With HSE06-D3(BJ)//r²SCAN+rVV10, we obtain for the reaction O-H* + O-Pd(acac)* → (O)2Pd* + Hacac (later ligand exchange; following O-H* + Pd(acac)2 → O-Pd(acac)* + Hacac; the grafted Pd is bonded to one O and one OH of the surface) on a-SiO₂ at a surface coverage of 4.1 OH/nm² (1.45 nm² cell) (remark: may be largely strain; one patch of a glass that a learned potential made) a theoretical gap of the thin slab with its surface states (after the step, with any gaseous product gone) of 2.80 eV, a highest occupied level of the slab (after the step, with any gaseous product gone, relative to vacuum) of -8.00 eV and a lowest unoccupied level of the slab (after the step, with any gaseous product gone, relative to vacuum) of -5.20 eV.
With HSE06-D3(BJ)//r²SCAN+rVV10, we obtain for the etch step (*Ge)2(*GeH)Ge• + Br2(g) → (*Ge)2(*GeH)GeBr + Br(g) (the dangling bond taking Br from Br2) on Ge(100)-(2×1):H with one H per dimer atom (1.28 nm² cell) (remark: its k-points omit Γ, so the gap may be too wide) a theoretical gap of the thin slab with its surface states (before the step) of 1.09 eV, a highest occupied level of the slab (before the step, relative to vacuum) of -5.11 eV and a lowest unoccupied level of the slab (before the step, relative to vacuum) of -4.02 eV.
Calculations on the etch step H2O2(g) → H2O (near the surface, with no covalent bond to it) + O (on the site's neighbour Si and a further Si), with the surface's Si-Si and P-Si parted (the first reaction of H2O2 near the Si-Si back bond of (*Si)2(*SiH)SiH; doped with P; P in place of a subsurface Si, two bonds from the site) on Si(100)-(2×1):H with one H per dimer atom (1.18 nm² cell) with HSE06-D3(BJ)//r²SCAN+rVV10 (remark: for very heavy doping, and the dopant's effect is uncertain by about 0.1 eV; its k-points omit Γ, so the gap may be too wide) yield a theoretical gap of the thin slab with its surface states (with the products adsorbed) of 1.04 eV.
With HSE06-D3(BJ)//r²SCAN+rVV10, we obtain for the reaction N-H* + N-Ga(NH2)2* → (N)2Ga(NH2)* + NH3 (condensation; following N-H* + GaMe3 → N-GaMe2* + CH4 and then N-GaMe2* + NH3 → N-GaMe(NH2)* + CH4 and then N-GaMe(NH2)* + NH3 → N-Ga(NH2)2* + CH4; the grafted Ga is bonded to one N and one NH2 of the surface) on (0001) face of β-Si₃N₄ bearing 6.0 NH₂ and 6.0 NH per 100 Å² (1.50 nm² cell) (remark: the saddle covers only part of the step) a theoretical gap of the thin slab with its surface states (at the transition state) of 3.62 eV.
With HSE06-D3(BJ)//r²SCAN+rVV10, we obtain for the etch step *Al + *OH + HI(g) → *Al-I + H2O(g) (HI turning OH into H2O) on hydroxyl-covered α-phase Al₂O₃(0001), terminal OH 5.1 nm⁻², bridging OH 5.1 nm⁻² (1.37 nm² cell) a theoretical gap of the thin slab with its surface states (before the step) of 6.73 eV, a highest occupied level of the slab (before the step, relative to vacuum) of -8.36 eV, a lowest unoccupied level of the slab (before the step, relative to vacuum) of -1.63 eV, a theoretical gap of the thin slab with its surface states (after the step, with any gaseous product gone) of 5.61 eV, a highest occupied level of the slab (after the step, with any gaseous product gone, relative to vacuum) of -7.44 eV and a lowest unoccupied level of the slab (after the step, with any gaseous product gone, relative to vacuum) of -1.83 eV.
With HSE06-D3(BJ)//r²SCAN+rVV10, we obtain for the etch step (*Ge)(*Si)(*SiCl)GeCl + Cl2(g) → (*Ge)(*Si)GeCl2 + *SiCl2 (Cl2 breaking the Ge-Si dimer bond) on Si₀.₅Ge₀.₅(100)(2×1) with two Cl per dimer (one on each atom) (at the Ge that starts bonded to Cl at 2.16, Si at 2.41, Si at 2.47 and Ge at 2.44 Å, whose 2.47 Å bond breaks, 1.22 nm² cell) (remark: its k-points omit Γ, so the gap may be too wide; one random arrangement of the alloy) a theoretical gap of the thin slab with its surface states (before the step) of 1.89 eV, a highest occupied level of the slab (before the step, relative to vacuum) of -6.56 eV, a lowest unoccupied level of the slab (before the step, relative to vacuum) of -4.67 eV and a theoretical gap of the thin slab with its surface states (with the products adsorbed) of 1.98 eV.
With r²SCAN+rVV10, we obtain for the reaction N-H* + Ti(NMe2)4 → N-Ti(NMe2)3* + HNMe2 (first ligand exchange) on NH₂/H-terminated AlN(101̄0) (one NH₂ per surface Al, one H per surface N) (0.93 nm² cell) a theoretical gap of the thin slab with its surface states (before the step) of 4.14 eV.